First-principles data

A surface Mo atom (bonded to H and 10 Mo, and to C of the adsorbate; level with the adsorbate-free surface's top heavy atom; one of 2 alike) beside reacted SiMe2(NMe2)2 (split into C5H15N2Si (on Mo) and CH3 (on Mo)) on pristine molybdenum (110) substrate (surface coverage 0.89 nm⁻²) was studied in RPBE ΔSCF on r2SCAN+rVV10 geometries (remark: its lab check passed, but had no case like this; other products may be lower), where its Fermi-referenced Mo 3d5/2 XPS binding energy calibrated to a single measured peak equals 227.72 eV and its ΔBE(Mo 3d5/2) vs. the substrate peak equals -0.18 eV.